AlB2P3O12 (C2) was studied in r2SCAN, of the electrons alone, at long wavelengths, where its RI equals 1.608 and its linear birefringence equals 0.014. Within r2SCAN, of the electrons alone, at long wavelengths, SnP2S6 (C2) is found to have a RI of 2.242 and a linear birefringence of 0.437. LuSbO4 (P2/c) was studied in r2SCAN, of the electrons alone, at long wavelengths, where its RI equals 1.997 and its linear birefringence equals 0.063. NaBO2 (P21/c) was studied in r2SCAN, of the electrons alone, at long wavelengths, where its RI equals 1.466 and its linear birefringence equals 0.132. In the lab, NaBO2 (R-3c) shows a refractive index of 1.461 (at 589 nm, least principal value).